Computed values

With HSE06@PBE, we obtain for AlPO4 (I-4) (+1.2% uniaxial strain along [110]) a calculated bandgap energy of 7.52 eV. When unstrained AlPO4 (phase not stated) is measured, the optical gap is 8.1 eV.

With GW (G₀W₀@PBEsol), we obtain for HgCd3S2Se2 (P3m1) (+2% biaxial strain in the (0001) plane) a calculated bandgap energy of 0.61 eV.

Calculations on CdCu3S4 (No. 99) (cell parameters taken from CdSn3S4) with DFT-PBEsol yield a calculated bandgap energy of 0.00 eV.

With HSE06@PBE, we obtain for SrAl2ZrO6 (No. 155) a calculated bandgap energy of 5.56 eV.